Calculations on Rb$_2$LiLaCl$_6$ in Fm-3m, no. 225 with r²SCAN+rVV10 yield a mean Bader basin volume (Rb) of 30.7 Å³, a mean Bader basin volume (Li) of 3.5 Å³, a mean Bader basin volume (La) of 19.9 Å³ and a mean Bader basin volume (Cl) of 34.3 Å³.

Calculations on Y$_3$CBi in Pm-3m, no. 221 with r2SCAN yield a nearest neighbours (Y–C) of 2.46 Å and a nearest neighbours (Y–Bi) of 3.48 Å.

Calculations on SrCu$_4$Ge$_2$ in Cmmm, no. 65 with r2SCAN yield a volume of 17 Å³/atom.

With r²SCAN+U+rVV10, we obtain for TlCaMnBr$_5$ in C2/c, no. 15 an energy above hull of 64 meV/atom, a density of 4.30 g/cm³ and a formation energy with spin-orbit coupling of -1.498 eV/atom.

Calculations on Mg$_3$Ti$_2$TaN$_6$ in C2/m, no. 12 with r2SCAN yield a states at the Fermi level of 0.21 per eV per atom.

With r2SCAN, we obtain for Ta$_4$NbW$_3$ in Pmmm, no. 47 a field gradient Vzz (Nb) of 1.82 ×10²¹ V/m², a field gradient's asymmetry (Nb) of 0.39, a quadrupole coupling size (Nb) of 14.1 MHz and a highest NQR line (Nb) of 2.31 MHz.

With r²SCAN with spin–orbit coupling, we obtain for Ti$_2$NiPtSn$_2$ in Pm, no. 6 a r2SCAN gap with the coupling of 0.38 eV.

With r2SCAN, we obtain for Ti$_2$Ni$_3$Ir$_3$ in Pmmm, no. 47 a nearest neighbours (Ni–Ir) of 2.58 Å and a nearest neighbours (Ti–Ni) of 2.61 Å.

Calculations on BaCaSe2 in P4/nmm with r²SCAN+rVV10 yield a mean electron mass of 0.45 m_e.

Calculations on Nb$_5$GaB$_2$ in I4/mcm, no. 140 with r2SCAN yield a volume of 15 Å³/atom.

With r²SCAN+U, we obtain for CoAuO$_2$ in P6$_3$/mmc, no. 194 an elastic constant (C11) of 335 GPa, an elastic constant (C12) of 118 GPa, an elastic constant (C13) of 138 GPa, an elastic constant (C33) of 487 GPa and an elastic constant (C44) of 39.3 GPa.

Calculations on Sn$_2$SF$_2$ in C2/m, no. 12 with r²SCAN+rVV10 yield a volume of 20 Å³/atom.